N adatom on clean Cu(100), surface coverage 0.99 /nm² | r²SCAN+rVV10 | net Bader charge of the adsorbate: -1.19 e | change in work function on adsorption (ΔΦ): 0.04 eV | absolute Hirshfeld spin moment of the adsorbate: 0.00 Bohr magnetons
Al(NMe2)3 adsorbed on Ru(0001), with a full layer of H in fcc hollows, undissociated, 0.99 molecules/nm² | r²SCAN+rVV10 (remark: a bond of the surface opens) | net Bader charge of the adsorbate: 0.46 e | change in work function on adsorption (ΔΦ): -0.96 eV
Ta(NtBu)(NEt2)3 adsorbed on bare Ge(100), with buckled dimers (p(2×2)), coverage 0.39 per nm², intact | r²SCAN+rVV10 | net Bader charge of the adsorbate: 0.16 e | vacuum level shift upon adsorption: -1.16 eV
butanal adsorbed on bare β-Mo2N(001), undissociated, 0.69 molecules/nm² | r²SCAN+rVV10 (remark: the surface is metastable, as it has a lower form) | net Bader charge of the adsorbate: -0.93 e | change in work function on adsorption (ΔΦ): -0.30 eV